formula, symmetry, method, remark, result
Ga2AlPSb2, P3m1, PBEsol, -, lowest optical phonon frequency at Γ (imaginary shown as negative) 41.49 cm-1
RuNiGe2, Pmn21, PBEsol, -, lowest optical phonon frequency at Γ (imaginary shown as negative) 95.72 cm-1
Fe2PtPd, Pmmm, LDA, -, lowest optical phonon frequency at Γ (imaginary shown as negative) 100.2 cm-1
ordered InSe0.5S0.5, R3m, PBE+D3(BJ), -, lowest optical phonon frequency at Γ (imaginary shown as negative) 41.99 cm-1
LiCuIn4, I422, MACE-MPA-0 (machine-learned potential), -, lowest optical phonon frequency at Γ (imaginary shown as negative) 51.17 cm-1
InAuPdSn, P3m1, PBEsol, -, lowest optical phonon frequency at Γ (imaginary shown as negative) 83.82 cm-1
PdNiGe2, Pmn21, SevenNet-l3i5 (machine-learned potential), -, lowest optical phonon frequency at Γ (imaginary shown as negative) 75.05 cm-1
MgCdZn3S5, R3m, PET-OMat-S (machine-learned potential), -, lowest optical phonon frequency at Γ (imaginary shown as negative) 37.65 cm-1
PtNi5, C2/m, MEAM (force field), -, lowest optical phonon frequency at Γ (imaginary shown as negative) 99.59 cm-1
Pd2LiBi, P4/mmm, PBEsol, -, lowest optical phonon frequency at Γ (imaginary shown as negative) 89.46 cm-1
CaCdCl4, C2/m, PBE+D3, -, lowest optical phonon frequency at Γ (imaginary shown as negative) 50.23 cm-1
TiNiSi, F-43m, SevenNet-l3i5 (machine-learned potential), -, lowest optical phonon frequency at Γ (imaginary shown as negative) 282.0 cm-1
PdAu4, C2/m, PET-OMat-S (machine-learned potential), -, lowest optical phonon frequency at Γ (imaginary shown as negative) 67.73 cm-1
Al3N2P, Imm2, MACE-MPA-0+D3(BJ) (machine-learned potential), -, lowest optical phonon frequency at Γ (imaginary shown as negative) 191.6 cm-1
Sc5InN6, C2/m, PBE, -, lowest optical phonon frequency at Γ (imaginary shown as negative) 119.2 cm-1
Be3ZnS2Te2, R3m, r2SCAN, -, lowest optical phonon frequency at Γ (imaginary shown as negative) 58.63 cm-1
potassium lutetium tetrafluoride (KLuF4), R-3m, PBEsol, -, "lowest optical phonon frequency at Γ (imaginary shown as negative) 77.88 cm-1; relative permittivity εr (electronic contribution, averaged over directions) 2.215; isotropically averaged refractive index n(λ → ∞) 1.488; Δn (ne − no) 0.003"
HfTaNbC3, I4mm, PBE, -, lowest optical phonon frequency at Γ (imaginary shown as negative) 139.8 cm-1
cadmium metastannate (CdSnO3), C2/m, SevenNet-l3i5 (machine-learned potential), -, lowest optical phonon frequency at Γ (imaginary shown as negative) 64.59 cm-1
CoAgCu2, P-6m2, MACE-MPA-0 (machine-learned potential), -, lowest optical phonon frequency at Γ (imaginary shown as negative) 53.99 cm-1
ordered In0.4Ga0.6As0.8Sb0.2, R3m, PET-OMAD-S (machine-learned potential), -, lowest optical phonon frequency at Γ (imaginary shown as negative) 29.61 cm-1
Ag4TiS4, I-42m, PBEsol, -, "lowest optical phonon frequency at Γ (imaginary shown as negative) 16.63 cm-1; relative permittivity εr (electronic contribution, averaged over directions) 8.193; isotropically averaged refractive index n(λ → ∞) 2.862"
Cs2ZrPAs, Immm, PET-OMat-S (machine-learned potential), doubtful: it relaxed to a cell whose proportions differ from the given one's by over 8%, lowest optical phonon frequency at Γ (imaginary shown as negative) 59.87 cm-1
ordered PdGe0.5Si0.5, Pmc21, PET-OMAD-S (machine-learned potential), -, lowest optical phonon frequency at Γ (imaginary shown as negative) 92.05 cm-1